Relaxed structures from a DFT study of interstitial Ar in Zn2SnO4 (P4122)

They can include metastable forms and reference structures, such as a clean host or a free molecule. Learned potentials proposed many of the starting structures, and made any amorphous part.

A periodic cell (ArO64Sn16Zn32), relaxed in r2SCAN with forces of up to 0.29 eV/Å left:
113
Lattice="6.133 6.133 -8.6148 6.133 -6.133 -8.6148 -6.133 6.133 -8.6148" pbc="T T T"
Zn 4.754 6.145 -23.682
O 6.073 4.57 -23.632
O 4.571 3.219 -21.619
O 4.565 6.059 -21.587
Zn 6.128 4.768 -21.532
O 7.681 3.235 -21.444
Zn 4.566 7.667 -20.463
O 2.881 4.539 -19.451
Sn 7.531 3.058 -19.38
O 6.153 4.555 -19.425
O 9.03 1.559 -19.313
O 2.926 7.673 -19.303
Zn 4.529 4.556 -18.269
O 1.655 2.551 -17.47
O 7.708 0.038 -17.275
Sn 3.136 1.277 -17.315
O 7.665 2.9 -17.325
O 1.599 9.098 -17.336
O 4.65 -0.019 -17.184
O 10.715 0.059 -17.172
Zn 0.069 1.282 -17.234
Zn 6.151 1.37 -17.223
Sn 9.188 1.415 -17.219
O 4.57 2.869 -17.178
O 4.572 6.203 -17.172
Sn 3.14 7.661 -17.243
Ar 0.318 4.391 -17.087
O 1.634 6.407 -17.079
Zn 7.666 4.545 -16.172
Zn 1.561 10.667 -16.133
Zn 1.542 5.421 -15.358
O 3.219 1.515 -15.2
Zn 4.761 -0.008 -15.067
O 6.072 1.548 -15.131
O 9.333 1.543 -15.14
O -0.063 1.598 -15.145
Sn 4.662 3.026 -15.116
O 6.046 4.525 -15.052
Zn 4.775 6.117 -15.067
O -0.068 7.687 -15.093
O 3.227 7.732 -15.14
Sn -1.437 9.209 -15.065
O 3.217 -1.589 -14.994
O 6.089 -1.574 -14.999
O 9.341 -1.579 -14.995
Sn -1.464 3.067 -15.049
Zn -1.489 6.153 -15.023
O 3.233 4.574 -14.942
O -0.164 4.642 -14.696
Zn 7.688 1.546 -14.004
Zn 1.581 1.574 -14.035
Zn 1.578 7.8 -13.975
O 4.509 -2.94 -12.997
Zn 6.143 -1.362 -12.95
O 4.549 -0.062 -12.978
O -1.648 3.155 -12.982
O 4.568 3.157 -13.026
Zn 6.13 4.698 -12.954
O 1.612 6.048 -13.012
O 4.583 6.044 -12.964
O 7.755 -2.968 -12.876
Sn 3.048 -1.425 -12.938
Sn 9.2 -1.447 -12.922
O 7.718 -0.063 -12.875
O 1.556 -0.045 -12.881
Sn 3.12 4.651 -12.869
O -1.642 6.079 -12.934
O 1.624 3.18 -12.815
O 7.682 3.176 -12.837
Zn -0.075 4.795 -12.764
Zn -1.542 7.704 -11.87
Zn 4.548 7.673 -11.863
Zn 4.578 1.539 -11.844
O 6.175 -1.622 -10.982
O 2.864 -1.565 -10.873
O -3.199 4.495 -10.861
Sn 7.576 -3.175 -10.835
Zn 1.34 -0.015 -10.771
Zn 7.521 -0.039 -10.762
Sn 1.444 3.039 -10.771
Sn 7.558 3.03 -10.774
O 6.167 4.508 -10.848
O 0.091 4.564 -10.803
O 2.927 4.565 -10.821
Zn 1.424 6.127 -10.757
O -3.168 7.586 -10.798
O 0.079 7.651 -10.751
O 6.2 1.508 -10.701
O 0.051 1.562 -10.708
O 2.933 1.57 -10.68
Zn 4.467 -1.539 -9.796
Zn -1.562 4.538 -9.721
Zn 4.602 4.576 -9.669
O 1.564 0.049 -8.669
O 1.576 2.924 -8.7
O -4.521 6.035 -8.722
O 4.524 0.088 -8.578
Zn 0.013 1.354 -8.6
Sn 3.051 1.445 -8.612
Zn 6.125 1.432 -8.611
O 4.399 -3.204 -8.517
O 4.563 2.931 -8.517
O -1.519 2.953 -8.509
Zn 1.563 4.564 -7.527
O -0.052 1.552 -6.507
O 3.203 1.58 -6.54
O 3.163 -1.591 -6.375
Sn -1.409 3.062 -6.425
Zn 1.564 1.518 -5.378
Sn 3.038 -1.465 -4.303
O 1.53 -0.109 -4.278
Zn 1.346 -0.055 -2.175
O 0.024 1.499 -2.153

A periodic cell (ArO64Sn16Zn32, charge +2), relaxed in r2SCAN with forces of up to 0.18 eV/Å left:
113
Lattice="6.133 6.133 -8.6148 6.133 -6.133 -8.6148 -6.133 6.133 -8.6148" pbc="T T T"
Zn 4.723 6.147 -23.692
O 6.035 4.58 -23.622
O 4.505 3.211 -21.614
O 4.513 6.066 -21.599
O 7.69 3.182 -21.461
Zn 6.082 4.741 -21.53
Zn 4.554 7.671 -20.475
O 6.153 4.535 -19.464
O 2.804 4.582 -19.528
Sn 7.54 3.048 -19.389
O 2.891 1.611 -19.308
O 6.146 1.562 -19.332
O 9.024 1.567 -19.296
O 2.796 7.733 -19.331
Zn 4.497 4.305 -18.507
O 3.913 6.047 -17.674
O 7.668 0.077 -17.293
O 1.52 2.847 -17.307
O 7.662 2.933 -17.315
Sn 3.143 7.87 -17.318
O 1.503 9.066 -17.329
O 4.534 0.061 -17.154
O 10.662 0.092 -17.157
Sn 3.032 1.402 -17.246
Zn 6.103 1.387 -17.23
Sn 9.157 1.462 -17.229
O 4.505 2.9 -17.143
Ar 1.313 5.736 -16.976
O 5.12 6.003 -16.846
Zn 7.634 4.576 -16.147
Zn 1.507 3.64 -15.52
O 3.205 7.724 -15.279
O 3.094 1.643 -15.163
O 9.292 1.563 -15.157
O -0.066 7.727 -15.196
Zn 4.714 0.016 -15.061
O -0.061 1.625 -15.114
O 6.011 1.564 -15.14
Sn 4.686 3.087 -15.07
Zn -1.39 6.136 -15.091
Sn -1.473 9.211 -15.053
O 3.175 -1.58 -14.984
O 6.049 -1.525 -15.024
Sn -1.541 3.055 -15.042
O -0.12 4.501 -14.931
O 3.163 4.508 -14.943
O 6.096 4.53 -14.921
Zn 4.8 6.194 -14.913
Zn 7.634 1.603 -14.049
Zn 1.54 7.69 -14.019
Zn 1.509 1.467 -13.9
O 4.518 -2.93 -12.988
Sn 9.138 -1.44 -12.972
O 4.514 -0.06 -12.977
O 7.646 -0.051 -12.99
O -1.659 3.191 -12.976
O 4.528 3.197 -12.98
O -1.601 6.09 -12.989
Sn 3.027 -1.452 -12.899
Zn 6.077 -1.393 -12.937
O 7.672 3.217 -12.852
Sn 3.047 4.689 -12.882
Zn -0.048 4.783 -12.889
Zn 6.107 4.755 -12.904
O 1.552 6.075 -12.892
O 4.526 6.084 -12.946
O 7.643 -2.91 -12.847
O 1.516 -0.099 -12.81
O 1.546 3.189 -12.845
Zn 4.491 1.556 -11.856
Zn -1.596 7.69 -11.855
Zn 4.524 7.703 -11.821
Zn 7.431 0.094 -11.046
Sn 7.497 -3.049 -10.775
O 2.893 -1.591 -10.837
O 6.161 -1.5 -10.812
Sn 1.387 3.056 -10.77
Sn 7.493 3.125 -10.823
O -3.243 4.562 -10.842
O 0.037 4.576 -10.844
O 2.87 4.56 -10.839
O 6.127 4.6 -10.815
Zn 1.352 6.143 -10.773
O 6.14 -4.548 -10.713
Zn 1.311 -0.026 -10.707
O -0.001 1.563 -10.669
O 2.884 1.585 -10.677
O 6.151 1.583 -10.697
Zn 4.523 -1.532 -9.668
Zn 4.499 4.648 -9.696
Zn -1.563 4.672 -9.746
O 1.621 0.048 -8.659
Zn 5.947 1.677 -8.682
O 1.559 2.944 -8.697
O -4.606 6.166 -8.682
Zn 6.083 -4.761 -8.624
O 4.599 0.13 -8.572
Sn 3.052 1.453 -8.612
O 4.51 -3.181 -8.505
Zn 0.125 1.464 -8.522
O -1.485 3.025 -8.537
O 4.474 3.017 -8.523
Zn 1.526 4.608 -7.552
Zn -4.615 4.625 -7.489
O 3.201 1.581 -6.542
O 3.168 -1.55 -6.375
O -0.042 1.636 -6.441
Sn -1.425 3.107 -6.42
O 3.173 4.558 -6.401
Zn 1.587 1.573 -5.343
Sn 3.032 -1.415 -4.311
O 1.538 -0.044 -4.224
Zn 1.331 0.033 -2.158

A periodic cell (ArO64Sn16Zn32, charge +1, atomic moments summing to 0.9 μB), relaxed in r2SCAN with forces of up to 0.14 eV/Å left:
113
Lattice="6.133 6.133 -8.6148 6.133 -6.133 -8.6148 -6.133 6.133 -8.6148" pbc="T T T"
O 6.079 4.583 -23.654
Zn 4.762 6.138 -23.701
O 4.575 3.219 -21.646
Sn 3.085 4.711 -21.559
Zn 6.158 4.77 -21.581
O 4.583 6.085 -21.611
O 7.728 3.2 -21.491
Zn 4.572 7.667 -20.443
O 2.98 4.549 -19.488
O 6.246 4.575 -19.508
Sn 7.586 3.05 -19.422
O 2.946 1.518 -19.349
O 6.198 1.57 -19.341
O 9.064 1.573 -19.294
O 2.941 7.809 -19.334
Zn 4.698 4.554 -18.407
O 1.866 2.954 -17.423
O 1.719 6.325 -17.422
O 1.559 0.108 -17.25
O 7.682 0.051 -17.28
Sn 3.132 1.399 -17.262
O 7.676 2.929 -17.34
Sn 3.129 7.708 -17.277
O 1.573 9.114 -17.304
O 4.616 0.055 -17.172
O 10.679 0.069 -17.158
Zn 6.151 1.409 -17.231
Sn 9.161 1.424 -17.216
O 4.499 6.141 -17.188
O 4.603 2.97 -17.133
Zn 2.631 4.703 -16.787
Ar 0.231 4.549 -16.612
Zn 7.649 4.575 -16.177
O 3.232 1.583 -15.175
O -0.086 7.667 -15.153
O 3.221 7.733 -15.19
Zn 4.773 0 -15.063
O 9.267 1.52 -15.123
O 6.091 1.551 -15.12
O -0.097 1.659 -15.148
Sn -1.421 9.214 -15.098
O 3.232 -1.567 -15.015
O 6.089 -1.566 -14.996
O 9.345 -1.574 -15.003
Sn 4.741 3.046 -15.037
O 3.28 4.562 -14.988
O 6.077 4.573 -14.995
Zn 4.774 6.147 -15.035
Zn -1.549 6.21 -14.997
O -0.386 4.633 -14.512
Zn 1.562 1.605 -14.037
Zn 1.558 7.672 -14.031
Zn 7.656 1.565 -13.94
O 4.558 -2.922 -12.995
Sn 3.061 -1.418 -12.957
O 4.57 -0.053 -12.965
O 4.516 3.213 -12.983
O 4.514 6.087 -12.958
O 7.732 -2.924 -12.86
Zn 6.129 -1.373 -12.904
O 1.575 -0.031 -12.916
O -1.707 3.188 -12.916
Sn 3.011 4.705 -12.93
Zn 6.071 4.776 -12.886
O -1.662 6.094 -12.876
O 7.709 -0.062 -12.85
O 1.535 3.218 -12.824
O 7.63 3.224 -12.81
O 1.525 6.084 -12.85
Zn -0.114 4.807 -12.667
Zn 4.557 1.563 -11.835
Zn -1.553 7.748 -11.838
O 2.91 -1.569 -10.89
Sn 7.608 -3.093 -10.816
O 6.216 -1.58 -10.834
Zn 1.403 0.017 -10.804
Zn 7.524 0.043 -10.818
Sn 1.429 3.059 -10.761
O -3.258 4.586 -10.815
O 0.053 4.572 -10.753
O 2.899 4.562 -10.848
O 6.152 4.596 -10.798
O 6.18 -4.532 -10.653
O 0.051 1.559 -10.698
O 2.908 1.581 -10.689
O 6.168 1.572 -10.693
Sn 7.514 3.092 -10.746
Zn 1.417 6.145 -10.746
Zn 4.504 -1.543 -9.765
Zn -1.6 4.593 -9.687
Zn 4.537 4.589 -9.676
O 1.544 0.062 -8.683
O 1.567 2.936 -8.694
Zn 6.103 -4.753 -8.595
O 4.498 0.089 -8.578
Zn 0 1.353 -8.611
Zn 6.128 1.366 -8.614
Sn 3.037 1.455 -8.615
O 4.422 -3.205 -8.474
O 4.538 2.939 -8.535
O -1.508 2.966 -8.527
Zn -4.566 4.61 -7.538
Zn 1.556 4.576 -7.528
O -0.059 1.558 -6.529
O 3.183 1.598 -6.534
Sn 4.531 -3.111 -6.363
Sn -1.412 3.071 -6.439
O 3.097 -1.581 -6.338
Zn 1.542 1.559 -5.38
Sn 2.973 -1.415 -4.269
O 1.494 -0.031 -4.226
Zn -1.558 1.564 -3.213
Zn 1.351 0.01 -2.114

A periodic cell (ArO64Sn16Zn32, charge +3, atomic moments summing to 0.9 μB), relaxed in r2SCAN with forces of up to 0.38 eV/Å left:
113
Lattice="6.133 6.133 -8.6148 6.133 -6.133 -8.6148 -6.133 6.133 -8.6148" pbc="T T T"
Zn 4.723 6.149 -23.69
O 6.034 4.581 -23.617
O 4.501 3.209 -21.606
O 4.514 6.068 -21.588
O 7.694 3.18 -21.465
Zn 6.081 4.736 -21.532
Zn 4.566 7.671 -20.475
O 6.154 4.538 -19.46
O 2.806 4.582 -19.517
Sn 7.541 3.05 -19.392
O 2.89 1.611 -19.309
O 6.14 1.571 -19.332
O 9.019 1.569 -19.295
O 2.804 7.701 -19.287
Zn 4.49 4.202 -18.577
O 4.022 6.029 -17.65
O 7.661 0.081 -17.293
O 1.527 2.847 -17.311
O 7.66 2.942 -17.313
Sn 3.13 7.906 -17.299
O 1.493 9.081 -17.326
O 10.66 0.092 -17.154
Sn 3.029 1.388 -17.249
Zn 6.101 1.387 -17.232
Sn 9.155 1.458 -17.229
O 4.535 0.055 -17.146
O 4.498 2.897 -17.141
Ar 1.366 5.751 -16.968
O 5.172 5.987 -16.88
Zn 7.645 4.577 -16.154
Zn 1.505 3.621 -15.519
O 3.229 7.674 -15.285
O 9.293 1.562 -15.157
O 3.083 1.655 -15.168
O -0.069 7.73 -15.205
Zn 4.726 0.013 -15.066
O -0.059 1.626 -15.115
O 6.012 1.58 -15.14
Sn 4.667 3.077 -15.066
Zn -1.387 6.134 -15.095
O 9.308 -1.571 -15.01
O 6.056 -1.53 -15.021
Sn -1.537 3.055 -15.041
O 3.172 4.529 -14.952
O 6.039 4.587 -14.964
Sn -1.474 9.216 -15.048
O -0.117 4.502 -14.94
Zn 4.771 6.208 -14.879
Zn 7.64 1.597 -14.053
Zn 1.504 7.685 -14
Zn 1.502 1.457 -13.901
O 4.516 -2.933 -12.992
Sn 9.138 -1.434 -12.968
O 4.514 -0.061 -12.989
O 7.645 -0.047 -12.982
O -1.666 3.185 -12.972
O 4.533 3.207 -12.984
O -1.601 6.083 -12.999
Sn 3.024 -1.447 -12.897
Zn 6.08 -1.393 -12.935
O 1.552 3.184 -12.853
O 7.657 3.22 -12.86
Sn 3.04 4.695 -12.881
Zn 6.1 4.744 -12.892
Zn -0.052 4.775 -12.896
O 1.547 6.073 -12.888
O 4.527 6.088 -12.935
O 7.643 -2.91 -12.849
O 1.512 -0.099 -12.806
Zn 4.489 1.551 -11.863
Zn -1.597 7.677 -11.864
Zn 4.522 7.71 -11.807
Zn 7.407 0.085 -11.047
Sn 7.491 -3.051 -10.778
O 2.889 -1.584 -10.834
O 6.161 -1.503 -10.81
Sn 1.391 3.063 -10.782
Sn 7.491 3.122 -10.825
O -3.241 4.543 -10.843
O 0.037 4.573 -10.85
O 2.873 4.559 -10.839
O 6.126 4.595 -10.818
Zn 1.346 6.148 -10.771
O 6.14 -4.551 -10.711
Zn 1.317 -0.021 -10.715
O 2.881 1.586 -10.676
O 6.15 1.585 -10.697
O -0.004 1.568 -10.631
Zn -1.557 4.68 -9.751
Zn 4.527 -1.539 -9.668
Zn 4.502 4.654 -9.693
O 1.577 0.08 -8.651
Zn 5.944 1.679 -8.686
O 1.57 2.959 -8.696
O -4.61 6.166 -8.689
Zn 6.079 -4.762 -8.623
O 4.597 0.125 -8.573
Sn 3.059 1.45 -8.613
O 4.508 -3.181 -8.506
Zn 0.154 1.549 -8.51
O -1.467 3.013 -8.533
O 4.473 3.015 -8.523
Zn -4.625 4.645 -7.486
Zn 1.537 4.629 -7.542
O -0.054 1.62 -6.461
O 3.196 1.586 -6.546
O 3.157 -1.557 -6.376
Sn -1.421 3.11 -6.418
O -2.961 4.532 -6.37
Zn 1.59 1.57 -5.339
Sn 3.03 -1.414 -4.31
O 1.526 -0.054 -4.231
Zn 1.326 0.029 -2.158

A periodic cell (ArO64Sn16Zn32, charge +3, atomic moments summing to 0.9 μB), relaxed in r2SCAN with forces of up to 0.31 eV/Å left:
113
Lattice="6.133 6.133 -8.6148 6.133 -6.133 -8.6148 -6.133 6.133 -8.6148" pbc="T T T"
Zn 4.746 6.143 -23.742
O 4.605 3.193 -21.651
O 4.566 6.087 -21.653
Zn 6.145 4.775 -21.611
O 7.717 3.219 -21.515
Sn 3.121 4.662 -21.526
Sn 7.567 3.101 -19.473
O 2.941 4.526 -19.479
O 6.187 4.566 -19.476
O 8.999 1.528 -19.327
O 2.918 1.583 -19.334
O 2.947 7.719 -19.348
Zn 4.575 4.623 -18.352
Zn 5.926 1.569 -17.519
O 7.648 2.809 -17.357
O 4.567 0.078 -17.285
Sn 3.024 1.425 -17.278
Sn 9.357 1.656 -17.326
O 1.588 2.933 -17.343
O 1.577 6.203 -17.348
Sn 3.084 7.558 -17.292
O 1.59 9.048 -17.326
O 10.64 0.114 -17.235
Zn 0.038 1.369 -17.243
O 4.551 2.948 -17.155
O 4.589 6.192 -17.186
Zn 1.534 4.613 -16.222
Zn 1.528 10.688 -16.198
O 6.33 0.948 -15.57
O 9.384 1.605 -15.256
Zn 4.618 -0.143 -15.218
O -0.037 1.573 -15.178
O 3.278 1.555 -15.206
O -0.07 7.701 -15.185
O 3.211 7.667 -15.204
Sn -1.372 3.098 -15.089
Sn 4.577 3.171 -15.11
O -0.035 4.594 -15.05
O 6.043 4.584 -15.066
Zn -1.368 6.136 -15.113
Zn 4.77 6.165 -15.096
Sn -1.424 9.194 -15.119
O -0.085 10.722 -15.082
O 3.153 4.613 -15.032
O 6.302 1.984 -14.674
Zn 1.546 7.728 -14.089
Zn 1.563 1.559 -14.016
Zn 8.097 1.558 -13.761
O 4.575 -0.039 -13.096
O 4.51 -2.945 -13.021
Zn 6.135 -1.34 -12.956
O -1.564 3.189 -13.033
O 4.527 3.236 -13.048
Zn 0.005 4.715 -12.983
O -1.553 6.068 -13.025
O 1.562 6.083 -13.022
O 4.577 6.076 -13.02
O 7.734 -2.95 -12.882
Sn 3.079 -1.418 -12.947
O 1.577 -0.059 -12.904
O 7.755 -0.095 -12.877
O 1.585 3.217 -12.885
Sn -3.038 4.698 -12.918
Sn 3.063 4.724 -12.949
Zn 6.127 4.712 -12.924
O 7.763 3.229 -12.814
Zn -1.526 1.544 -11.867
Zn 4.595 1.564 -11.908
Zn -1.626 7.687 -11.936
Zn 1.335 6.2 -11.098
O 2.945 -1.597 -10.877
O 6.208 -1.549 -10.903
O -3.194 4.567 -10.853
O 0.095 4.599 -10.86
O 2.899 4.601 -10.887
Sn 7.55 -3.066 -10.806
Zn 1.372 0.006 -10.816
Zn 7.529 0.014 -10.802
O 0.075 1.57 -10.755
O 6.201 1.575 -10.766
Sn 1.449 3.065 -10.814
Sn 7.574 3.081 -10.763
O 6.182 4.563 -10.833
O 0.064 7.701 -10.826
O 6.176 -4.561 -10.72
O 2.942 1.575 -10.746
Zn 4.623 -1.467 -9.772
Zn -1.551 4.526 -9.745
Zn 4.565 4.568 -9.721
O 1.595 -0.009 -8.725
Zn 0.02 1.33 -8.669
Sn 3.095 1.379 -8.685
Zn 6.153 1.4 -8.663
O 1.567 2.8 -8.733
O -4.576 6.178 -8.689
O 4.64 -3.076 -8.567
O 4.608 0.064 -8.577
O 4.533 2.931 -8.569
O -1.572 2.919 -8.538
Ar 1.598 5.604 -8.532
Zn 1.566 -1.548 -7.524
Zn 1.53 3.591 -6.939
O 3.139 1.624 -6.595
O 0.006 1.616 -6.534
Sn -1.492 3.012 -6.46
O 3.211 -1.596 -6.389
O -2.945 4.546 -6.423
O -0.097 4.48 -6.385
O 3.182 4.485 -6.364
Zn 1.572 1.451 -5.314
O 1.556 -0.112 -4.238
Zn -1.529 1.549 -3.284
Zn 1.359 -0.012 -2.17

A periodic cell (ArO64Sn16Zn32, charge +2), relaxed in r2SCAN with forces of up to 0.30 eV/Å left:
113
Lattice="6.133 6.133 -8.6148 6.133 -6.133 -8.6148 -6.133 6.133 -8.6148" pbc="T T T"
Zn 4.805 6.168 -23.688
O 6.114 4.604 -23.639
O 4.476 3.223 -21.697
O 4.604 6.081 -21.593
Zn 6.162 4.758 -21.549
O 7.769 3.255 -21.381
O 2.931 4.588 -19.501
O 6.256 4.551 -19.428
O 2.806 1.622 -19.342
O 9.015 1.612 -19.288
Sn 7.831 3.298 -19.327
O 2.926 7.742 -19.317
Zn 4.568 4.608 -18.342
O 4.873 0.491 -17.9
O 1.589 0.129 -17.311
O 7.725 0.127 -17.291
Sn 3.092 1.496 -17.277
O 7.706 2.949 -17.33
O 1.594 2.982 -17.318
O 1.546 6.221 -17.302
O 1.592 9.097 -17.333
O 10.743 0.082 -17.195
Zn 0.035 1.424 -17.233
Sn 9.276 1.458 -17.208
O 4.554 6.193 -17.201
Zn 0.012 7.569 -17.231
Sn 3.057 7.571 -17.236
O 4.587 2.991 -17.143
Zn 6.296 1.528 -16.995
Zn 1.558 4.617 -16.163
O -0.039 1.606 -15.151
O 3.245 1.607 -15.21
O 9.358 1.606 -15.157
O 3.192 7.733 -15.165
O 6.08 1.625 -15.066
Sn -1.405 3.107 -15.082
Sn 4.679 3.137 -15.077
Zn -1.353 6.168 -15.109
Zn 4.718 6.172 -15.097
O -0.053 7.755 -15.117
Sn -1.422 9.266 -15.135
O 3.169 -1.595 -14.984
O 6.101 -1.559 -14.997
O 9.351 -1.499 -15.038
Zn 4.818 0.063 -14.967
O -0.044 4.611 -15.011
O 3.195 4.61 -15.002
O 6.073 4.62 -15.017
Zn 1.584 1.597 -14.036
Zn 7.734 1.593 -13.967
Zn 1.57 7.736 -13.992
O -1.636 6.073 -13.066
O 4.566 -2.881 -13.026
Sn 3.099 -1.365 -12.961
Sn 9.198 -1.38 -12.96
O 4.589 0.001 -12.976
O -1.566 3.23 -13.019
O 4.553 3.251 -13.022
O 4.565 6.114 -12.984
Zn 6.136 -1.367 -12.927
O 1.58 -0.019 -12.884
O 7.693 -0.034 -12.888
O 1.597 3.237 -12.86
O 7.678 3.239 -12.857
Sn 3.074 4.731 -12.944
Zn 0.008 4.816 -12.924
Zn 6.133 4.816 -12.932
O 7.762 -2.948 -12.844
O 1.588 6.124 -12.8
Zn -2.545 7.684 -12.5
Zn -1.574 1.576 -11.873
Zn 4.59 1.623 -11.844
Ar -0.272 7.741 -11.294
O 6.203 -1.489 -10.853
O 3.081 -1.41 -10.861
O 2.989 4.541 -10.862
O -3.2 4.572 -10.903
O 6.212 4.618 -10.857
Sn 7.526 -2.999 -10.756
Zn 1.368 0.094 -10.82
Zn 7.534 0.061 -10.793
Sn 1.452 3.064 -10.801
Sn 7.568 3.104 -10.778
O 0.124 4.614 -10.844
O 6.142 -4.497 -10.713
O 0.043 1.605 -10.746
O 2.934 1.599 -10.701
O 6.196 1.612 -10.72
Zn 1.621 6.013 -10.677
Zn -1.549 4.397 -9.839
Zn 4.632 4.592 -9.699
Zn 4.677 -1.469 -9.643
O 1.568 0.089 -8.705
Zn -0.024 1.384 -8.654
O 1.577 2.968 -8.727
Sn 3.06 1.482 -8.628
O -1.565 2.881 -8.563
O 4.564 2.959 -8.559
O 4.561 -3.151 -8.541
O 4.572 0.125 -8.536
O -1.855 5.681 -8.235
Zn -4.545 4.628 -7.587
Zn 1.549 -1.47 -7.516
Zn 1.561 4.586 -7.54
O -0.108 1.59 -6.57
O 3.184 1.639 -6.548
Sn -1.455 3.109 -6.5
O 3.191 -1.589 -6.419
Zn 1.453 1.612 -5.494
Sn 3.04 -1.468 -4.361
O 1.631 0.031 -4.281
Zn -1.543 1.605 -3.28
Zn 1.335 0.052 -2.157

A periodic cell (ArO64Sn16Zn32), relaxed in r2SCAN with forces of up to 0.28 eV/Å left:
113
Lattice="6.133 6.133 -8.6148 6.133 -6.133 -8.6148 -6.133 6.133 -8.6148" pbc="T T T"
O 6.07 4.584 -23.655
Zn 4.751 6.154 -23.691
O 4.58 3.225 -21.642
Zn 6.153 4.765 -21.578
O 4.583 6.068 -21.601
O 7.717 3.199 -21.488
Zn 4.561 7.658 -20.445
O 2.971 4.558 -19.481
O 6.234 4.572 -19.496
Sn 7.576 3.043 -19.42
O 2.936 1.526 -19.337
O 6.195 1.562 -19.336
O 9.065 1.577 -19.285
O 2.928 7.792 -19.324
Zn 4.683 4.564 -18.379
O 1.883 2.946 -17.411
O 1.723 6.338 -17.397
O 1.562 0.11 -17.251
O 7.685 0.056 -17.271
Sn 3.14 1.394 -17.258
O 7.666 2.934 -17.34
Sn 3.128 7.721 -17.274
O 1.577 9.126 -17.301
O 4.62 0.045 -17.177
O 10.67 0.067 -17.156
Zn 6.154 1.407 -17.227
Sn 9.16 1.439 -17.193
O 4.507 6.161 -17.182
O 4.618 2.961 -17.131
Ar 0.174 4.542 -16.804
Zn 2.546 4.701 -16.717
Zn 7.663 4.576 -16.168
O -0.08 1.623 -15.151
O 3.247 1.575 -15.174
O -0.071 7.68 -15.158
O 3.23 7.736 -15.188
Zn 4.774 0.005 -15.066
O 6.106 1.549 -15.111
O 9.296 1.541 -15.118
Sn -1.426 9.206 -15.095
O 3.229 -1.566 -15.019
O 6.089 -1.562 -14.995
O 9.338 -1.579 -15.003
Sn 4.751 3.044 -15.032
Sn -1.532 3.062 -14.954
O 3.296 4.562 -14.98
O 6.077 4.577 -15.005
Zn 4.783 6.148 -15.033
Zn -1.466 6.158 -14.973
O -0.345 4.6 -14.524
Zn 1.565 1.605 -14.043
Zn 1.565 7.673 -14.033
Zn 7.696 1.592 -13.938
O 4.543 -2.927 -12.998
Sn 3.053 -1.426 -12.964
O 4.559 -0.054 -12.971
O 4.536 3.211 -12.981
O 4.524 6.081 -12.954
O 7.748 -2.938 -12.859
Zn 6.135 -1.362 -12.922
Sn 9.217 -1.43 -12.946
O 7.72 -0.056 -12.861
O 1.57 -0.038 -12.917
O -1.815 3.118 -12.907
Sn 3.02 4.694 -12.928
Zn 6.078 4.768 -12.882
O -1.723 6.143 -12.866
O 1.601 3.18 -12.818
O 7.595 3.233 -12.798
O 1.573 6.112 -12.832
Zn -0.109 4.895 -12.705
Zn 4.553 1.563 -11.832
Zn 4.571 7.693 -11.825
Zn -1.564 7.756 -11.831
O 2.89 -1.568 -10.901
O 6.203 -1.579 -10.902
Sn 7.603 -3.087 -10.811
Zn 1.394 0.019 -10.802
Zn 7.525 0.044 -10.816
Sn 1.424 3.057 -10.776
O -3.263 4.588 -10.806
O 0.059 4.572 -10.776
O 2.904 4.562 -10.844
O 6.149 4.599 -10.779
O 0.045 1.556 -10.7
O 2.904 1.577 -10.69
O 6.168 1.569 -10.692
Sn 7.514 3.093 -10.742
Zn 1.427 6.139 -10.735
O 6.177 -4.528 -10.647
Zn 4.475 -1.553 -9.788
Zn -1.589 4.589 -9.714
Zn 4.533 4.59 -9.667
O 1.537 0.062 -8.684
O 1.554 2.941 -8.702
Zn 6.095 -4.752 -8.586
O 4.482 0.11 -8.618
Zn 0.001 1.356 -8.611
Zn 6.123 1.358 -8.612
Sn 3.024 1.467 -8.613
O 4.415 -3.216 -8.487
O 4.531 2.945 -8.53
O -1.506 2.973 -8.522
Zn -4.577 4.616 -7.537
Zn 1.559 4.575 -7.532
O -0.05 1.565 -6.522
O 3.199 1.582 -6.538
Sn -1.411 3.073 -6.433
O 3.084 -1.579 -6.338
Zn 1.569 1.536 -5.374
Sn 2.982 -1.426 -4.272
O 1.484 -0.043 -4.216
Zn 1.354 0.012 -2.119
